DFT results

| formula | functional | remark | result |
|---|---|---|---|
| P21/c Pd7Se2(10-1) on Fm-3m TiC(100) | r²SCAN+rVV10 | - | work of separation 2.49 J/m²; shortest distance across 2.03 Å; contact potential 0.40 eV |
| AlAs₀.₆₈₇₅Sb₀.₃₁₂₅/GaAs heterostructure, strained to GaAs (001) | HSE06+SOC | - | electron barrier from the first layer into the second -0.032 eV; hole barrier from the first layer into the second 0.047 eV; computed first layer's gap 1.289 eV; computed second layer's gap 1.304 eV |
| Ni(111) in contact with TiSi(001) (FeB structure) | r²SCAN+rVV10 | this method failed its lab check | work of separation 3.74 J/m²; work of adhesion (at most twice the metal's surface energy) 3.74 J/m²; contact angle 59 degrees |
| interface between crystalline HfMoC₂ and amorphous Al₂O₃ | r²SCAN | a learned potential made the glass; this method failed its lab check | effective work function 3.863 eV |
| ZrNi₂Si₂/AlGaN₂(10-10) interface | r²SCAN with HSE06 band edges | this method failed its lab check | electron barrier 1.33 eV; hole barrier 2.85 eV |
| Mg(0001) in contact with Si₃N₄(10−10) (β-silicon nitride structure) | r²SCAN+rVV10 | this method failed its lab check | work of separation 1.95 J/m²; work of adhesion (at most twice the metal's surface energy) 1.33 J/m²; contact angle 0 degrees |
| Pnma IrSi(101) on P-3m1 NiTe2(0001) | r²SCAN+rVV10 | - | work of separation 1.17 J/m²; shortest distance across 2.66 Å; contact potential 0.49 eV |
| ZnSe/Cd0.625Mg0.375S on ZnSe(001) | HSE06+SOC | - | electron barrier from the first layer into the second -0.375 eV; hole barrier from the first layer into the second 0.878 eV; computed first layer's gap 2.323 eV; computed second layer's gap 2.826 eV |
| In(101) in contact with MgO(001) (rock salt structure) | r²SCAN+rVV10 | this method failed a lab check: a work of adhesion's change between two substrates | work of separation 0.48 J/m²; work of adhesion (at most twice the metal's surface energy) 0.48 J/m²; contact angle 95 degrees |
| monolayer arsenene on PtTe | r²SCAN+rVV10 with HSE06 band edges | this method failed a lab check: a barrier's change between two contacts, against spectra | electron barrier 1.105 eV; hole barrier 1.00 eV |
| ScNi2 on Ge(111) | r²SCAN | - | interface energy -0.11 J/m² |
| tetragonal Ti₅Si₄(001)/tetragonal Rb₂HgO₂(001) Schottky contact | r²SCAN+rVV10 with HSE06 band edges | this method failed a lab check: a barrier's change between two metals on one substrate | electron barrier 0.52 eV; hole barrier 2.87 eV |